Compound	Symmetry	System	Theory	Remark	Result	experiment
monoclinic intermetallic Al4Co	#12	-	DFT (PBEsol)	-	cell parameter a 4.359 Å; length of lattice vector b 11.13 Å; length of lattice vector c 3.019 Å; mass density 3.785 g/cm3; average nearest-neighbor distance ⟨d_NN⟩ 2.464 Å; average distance between Co and its 8 nearest neighbours 2.475 Å	-
monoclinic In3NAsSb	#8	-	DFT (PBEsol)	-	lowest zone-center optical phonon frequency (negative if imaginary) 39.93 cm-1	-
monoclinic intermetallic V4Rh	#12	(001)-oriented surface, 13.1 Å film	rev-vdW-DF2	-	average DOS within approximately ±0.2 eV of the Fermi level 1.101 states/eV per atom	-
In3Ga2Te5	C2/m	(010) surface, 8.5 Å film	DFT (LDA)	-	calculated E_gap 0.00 eV	-
monoclinic Rb2TeO2F4	#12	-	HISS	-	conduction-band effective mass 0.72 m₀	-
triclinic BaAg2SnTeS2Se	#1	-	DFT (r2SCAN)	doubtful	conduction-band effective mass 0.29 m₀	-
orthorhombic dicalcium stannate (Ca2SnO4)	#55	(100)-oriented surface, 5.7 Å film	HSE12s	-	E_vac − E_CBM 3.46 eV	-
NaCl-type americium monophosphide	-	(001)-oriented surface, 16.8 Å film	DFT (PBEsol)	doubtful	average DOS within approximately ±0.2 eV of the Fermi level 1.547 states/eV per atom	-
Ti4CuSi4	C2/m	neutral Si vacancy (9-fold site), 27-atom cell, from the pure elements	hybrid DFT (HSE06)	doubtful: it includes the strain energy of another functional's geometry	formation enthalpy 3.23 eV	-
monoclinic Mo2SSeTe2	#8	freestanding sheet, 3 layers	r2SCAN+D3(BJ)	doubtful	E_vac − E_CBM 4.32 eV	-
trigonal cadmium mercury telluride CdHg5Te6	#157	-	Stillinger-Weber (force field)	-	G_Hill 15.28 GPa; Young's modulus (Voigt–Reuss–Hill average) 40.91 GPa; max. Γ phonon freq. (computed cell) 186.7 cm-1; HgTe–CdTe mixing energy (P63mc endmembers as reference) 0.008 meV per atom; Poisson's ratio from the Hill-averaged bulk and shear moduli 0.339; longitudinal wave velocity of the polycrystalline aggregate 2.852 km s⁻¹	-
rhombohedral intermetallic Ba2MgAu	#160	zinc substitutional on magnesium, 1 in 7	DFT (r2SCAN)	-	ΔE_sub -0.30 eV	-
Zr3Mn3Ge2Si	-	(10-10)-oriented slab, about 11 Å thick (on the ordered crystal's own axes), with Sn for the outermost Ge	DFT (PBEsol)	-	average nearest-neighbor distance ⟨d_NN⟩ 2.551 Å; thickness excluding van der Waals radii 10.47 Å; nearest-neighbour distance from a substitution site to the rest of the slab 2.777 Å	-
orthorhombic intermetallic Mg3Zn9Al2	#71	(010)-oriented surface, 9.5 Å film	HSE12s	doubtful	average DOS within approximately ±0.2 eV of the Fermi level 0.283 states/eV per atom	-
orthorhombic GaAlNAs	#17	antimony substitutional on arsenic, 1 in 8	DFT (PBEsol)	-	ΔE_sub 1.41 eV	-
hexagonal niobium telluride Nb3Te4	#176	gold substitutional on niobium, 1 in 12	hybrid DFT (HSE06)	-	average DOS within approximately ±0.4 eV of the Fermi level 0.233 states/eV per atom	-
monoclinic cadmium diarsenide (CdAs2)	#14	(001)-oriented surface, 8.2 Å film	DFT (r2SCAN)	-	surface energy σ 0.47 J m⁻²	-
hexagonal intermetallic MgGa	#187	-	DFT (r2SCAN)	-	heat of formation -0.06 eV/atom	MgGa (I41/a): formation enthalpy = -21.07 kJ/mol (derived from measured fusion and liquid mixing enthalpies, fusion and mixing calorimetry)
hexagonal silver telluride Ag3Te	#194	(0001)-oriented surface, 4.7 Å film	DFT (LDA)	doubtful: it includes the strain energy of another functional's geometry	surface energy σ 0.93 J m⁻²	-
trigonal Nb2Si3C5	#156	neutral carbon-site vacancy (site 1 of 5), 40-atom cell	PBEsol+DMFT	-	maximum PM-phase persistent d-shell moment 0.096 Bohr magnetons; max. instantaneous d moment 1.636 Bohr magnetons	-
Nb4AlSiC2	P-6m2	Ge substituting for Si, 1 in 4	hybrid DFT (HSE06)	-	average DOS within approximately ±0.4 eV of the Fermi level 0.291 states/eV per atom	-
orthorhombic rubidium potassium iodide RbK2I3	#71	(010)-oriented surface, 10.7 Å film	DFT (r2SCAN)	-	surface energy σ 0.10 J m⁻²	-
HfZr5GaBi2	Amm2	-	LAK	doubtful: it includes the strain energy of another functional's geometry	heat of formation -0.40 eV/atom	-
cubic intermetallic CoFe	#221	(110)-oriented surface, 5.9 Å film	hybrid DFT (HSE06)	-	magnetization M 2.47 μB/atom	-